DFT results

ZnInAsTe [R3m], Te_As by r²SCAN+rVV10 with HSE06 band edges -> (1+/0) charge transition level above the VBM 1.01 eV, donor ionization energy (1+/0) 0.01 eV
(112)-oriented Hf3GeO8 surface [I-42m], terminated by 2 O over O, from the bulk band edges by r²SCAN -> electron affinity 2.62 eV